Simulation summary

AlCu₂F₈In (No. 71) by SevenNet-l3i5 (machine-learned potential) -> enthalpy of formation -2.31 eV/atom
tetragonal scheelite BiO₄V by DFT (r2SCAN) -> enthalpy of formation -2.15 eV/atom
CdGeMgO₆Sn (No. 146) by DFT-PBEsol -> enthalpy of formation -1.79 eV/atom
HfIrSi₂ (No. 31), (100)-oriented surface, 8.1 Å film by revPBE (remark: doubtful: it includes the strain energy of another functional's geometry) -> E_surf 1.33 J m⁻²
Ga₃InSe₄ (No. 8), freestanding sheet, 2 layers by PBE+D3(BJ) (remark: doubtful) -> electron affinity (EA) 4.33 eV
TiW (Pm-3m), neutral Ti-on-W antisite, 32-atom cell by DFT-PBEsol -> density of electronic states g(E) within roughly 0.4 eV on either side of the Fermi level 1.453 states/eV per atom
Al₂SeTe (No. 160), freestanding sheet, 1 layer by PBEsol+D3(BJ) (remark: doubtful: it includes the strain energy of another functional's geometry) -> enthalpy of formation -0.29 eV/atom
GeSb₂Te₄, neutral Te vacancy (next to 3 Ge and 3 Sb) in a sheet, 28-atom cell, from the pure elements by PET-OMat-S (machine-learned potential) -> E_f 1.28 eV
AsIn, thin (110)-oriented layer, about 9 Å thick by RPBE+D3(BJ) -> electron affinity (EA) 3.90 eV
OS₂Sb₂ (No. 12), freestanding sheet, 2 layers by rev-vdW-DF2 (remark: doubtful) -> directionally averaged hole effective mass (harmonic mean) 1.209 m₀
Zn2Cd2S3Se (Amm2) by PBE+D3 -> average volume per atom 23.2 Å^3/atom
In, (001) film, about 9 Å thick by DFT-PBE -> density of electronic states g(E) within roughly 0.2 eV on either side of the Fermi level 0.577 states/eV per atom
alpha-Mg₃Sb₂, neutral Cu in an interstitial position, under -1.5% of biaxial strain in the (0001) plane, 45-atom cell, Mg-rich by PET-OMat-S (machine-learned potential) -> E_f 0.47 eV
ScTe₁₀V (No. 38), freestanding sheet, 2 layers by DFT (LDA) -> computed electronic band gap 0.00 eV
4H-Cu (P63/mmc), (0001) surface, 4.2 Å film by DFT-PBE -> E_surf 1.26 J m⁻² [measured: Cu (fcc, Fm-3m): mean surface energy 1.75 J/m²]
GeHfN₈Si₄ (No. 6) by GFN1-xTB (tight binding) -> transverse elastic wave velocity in the polycrystal 2.650 km/s, elastic Debye temperature θ_D 386.9 K
N₃NbTa₂ (No. 8), N-site C (next to 1 Nb and 5 Ta), 16.7% C by WC (remark: doubtful) -> density of electronic states g(E) within roughly 0.4 eV on either side of the Fermi level 0.279 states/eV per atom
CdSb (No. 61), (010)-oriented surface, 8.3 Å film by DFT (r2SCAN) -> ionization potential (IP) 4.67 eV
LiMgH3 (R3c) by SevenNet-0+D3(BJ) (machine-learned potential) -> average volume per atom 8.9 Å^3/atom
PbSnTe2 (R-3m), (11-20) surface, 6.8 Å film by DFT-PBEsol -> work function 4.39 eV
chalcopyrite CuInTe₂, (110)-oriented surface, 6.5 Å film by DFT-PBEsol -> E_surf 0.36 J m⁻²
Ge₃Pd₄Pt₂ (No. 38) by PET-OMat-S (machine-learned potential) -> Hill shear modulus 35.48 GPa, polycrystalline Young's modulus (Hill) 99.09 GPa, highest zone-center phonon frequency of the computed cell 231.8 cm-1, Pt₂Ge–Pd₂Ge mixing energy (P6̄2m endmembers as reference) -33.93 meV per atom, Poisson's ratio (Voigt–Reuss–Hill average) 0.397, longitudinal sound velocity v_l (polycrystalline) 4.125 km/s
NbO₅V (No. 31), (100)-oriented surface, 5.6 Å film by DFT-PBE -> electron affinity (EA) 5.08 eV
Cd₃Se₂Te (No. 156), (112̄0)-oriented surface, 4.5 Å film by HSE06@PBE -> computed electronic band gap 2.61 eV